First-principles data

first intermediate in the aqueous cleavage of the Ge-Ge bond of GeH(OH)2-GeH3 (a cluster model of germanium) by OH⁻ with N(CH3)4⁺, 3 further explicit waters, etchant at 1 mol/L, its parts already together, associative path; at this point: adduct by B3LYP-D4/C-PCM => distance between the central Ge and the leaving Ge 2.450 Å
second transition state in the aqueous oxidation of the Ge-Ge bond of Ge(OGeH3)3-GeH3 (a cluster model of germanium under its native oxide) by H2O2, 3 further explicit waters, etchant at 1 mol/L, multistep oxidation; at this point: Ge-O forms, Ge-Ge breaks, O-O breaks and H transfer by B3LYP-D4/C-PCM => distance between the central Ge and the leaving Ge 2.544 Å, imaginary frequency magnitude 442 cm-1
first transition state in the aqueous cleavage of the Ge-Ge bond of GeH(GeH3)(OH)-GeH3 (a cluster model of germanium) by F⁻ with NH4⁺, 3 further explicit waters, etchant at 1 mol/L, its parts already together, direct path with no adduct; at this point: Ge-F forms and Ge-Ge breaks by B3LYP-D4/C-PCM => distance between the central Ge and the leaving Ge 3.237 Å, imaginary frequency magnitude 43 cm-1, bond-forming Ge–F distance 1.857 Å, forming bond–leaving group bond angle 166 degrees
the first transition state in the aqueous oxidation of the Ge-Ge bond of GeH2(OH)-GeH3 (a cluster model of germanium) by H2SO5, 3 further explicit waters, etchant at 1 mol/L, its parts already together, multistep oxidation; at this point: Ge-O forms by B3LYP-D4/C-PCM => distance between the central Ge and the leaving Ge 2.435 Å, imaginary frequency magnitude 46 cm-1, bond-forming Ge–O distance 3.115 Å, forming bond–leaving group bond angle 72 degrees